According to DFT (r2SCAN), Cu4Si (space group I4/m) (+2.25% uniaxial strain along [001], other dimensions held) has an average nearest-neighbor distance ⟨d_NN⟩ of 2.461 Å, a minimum first-shell coordination distance d_min of Cu of 2.461 Å and a maximum first-shell bond length around copper of 2.600 Å. According to DFT (r2SCAN), trigonal In2AlN3 (space group P3m1, trigonal) (-1.5% uniaxial strain along [0001], other dimensions held) has an average nearest-neighbor distance ⟨d_NN⟩ of 2.007 Å, a minimum first-shell coordination distance d_min of In of 2.109 Å and a maximum first-shell bond length around indium of 2.169 Å. According to rev-vdW-DF2, trigonal Se (space group P3_121, trigonal) (remark: doubtful) has an average nearest-neighbor distance ⟨d_NN⟩ of 2.424 Å, a lattice constant a of 4.188 Å, a unit-cell parameter c of 5.112 Å and a closest interatomic contact involving selenium of 2.424 Å. Experimentally, it has a = 4.364, c = 4.959 Å (metallic, hexagonal A8, 298 K). At the DFT (r2SCAN) level, Ti2VMoN2 (space group Imm2) (-3% uniaxial strain along [001], other dimensions held) shows an average nearest-neighbor distance ⟨d_NN⟩ of 1.985 Å, a minimum first-shell coordination distance d_min of Ti of 1.999 Å and a maximum first-shell bond length around titanium of 2.122 Å. At the DFT (r2SCAN) level, HfTiN2O (space group I4mm) (+1.6% biaxial strain in the (110) plane, other dimensions held) shows an average nearest-neighbor distance ⟨d_NN⟩ of 1.948 Å, a minimum first-shell coordination distance d_min of O of 1.800 Å and a maximum first-shell bond length around oxygen of 1.993 Å. At the DFT (PBEsol) level, tetragonal MgAg2TiSe4 (space group I-4, tetragonal) (+1.5% shear strain between [110] and [001]) shows an average nearest-neighbor distance ⟨d_NN⟩ of 2.468 Å, a minimum first-shell coordination distance d_min of Ti of 2.393 Å and a maximum first-shell bond length around titanium of 2.396 Å. At the DFT (r2SCAN) level, tetragonal BeCdSe2 (space group P-4m2, tetragonal) (+1% biaxial strain in the (001) plane, other dimensions held) shows an average nearest-neighbor distance ⟨d_NN⟩ of 2.391 Å, a minimum first-shell coordination distance d_min of Cd of 2.639 Å and a maximum first-shell bond length around cadmium of 2.639 Å. According to hybrid DFT (HSE06), monoclinic CsRb3Tl2Ag2Te4 (space group Pm, monoclinic) (on the lattice of CsRb3Tl2In2Te4) has an average nearest-neighbor distance ⟨d_NN⟩ of 3.151 Å and an Ag-site bond length averaged over the 3 nearest neighbours of 2.787 Å. At the DFT (r2SCAN) level, rhombohedral SrCdS2O8 (space group R-3, rhombohedral) (on the lattice of SrMgS2O8) shows an average nearest-neighbor distance ⟨d_NN⟩ of 1.645 Å and a Cd-site bond length averaged over the 6 nearest neighbours of 2.269 Å. According to DFT (r2SCAN), rhombohedral Ta2C (space group R-3m, rhombohedral) (on the lattice of Hf2C) has an average nearest-neighbor distance ⟨d_NN⟩ of 2.251 Å and a Ta-site bond length averaged over the 3 nearest neighbours of 2.251 Å. According to DFT (PBEsol), tetragonal Au2In (space group I4/mmm, tetragonal) has an average nearest-neighbor distance ⟨d_NN⟩ of 2.820 Å, a lattice constant a of 3.638 Å, a unit-cell parameter c of 8.480 Å and an In-site bond length averaged over the 14 nearest neighbours of 3.122 Å. According to DFT (r2SCAN), trigonal SrMg2P2 (space group P-3m1, trigonal) (+2.4% uniaxial strain along [0001], other dimensions held) has an average nearest-neighbor distance ⟨d_NN⟩ of 2.714 Å, a minimum first-shell coordination distance d_min of Mg of 2.597 Å and a maximum first-shell bond length around magnesium of 2.670 Å.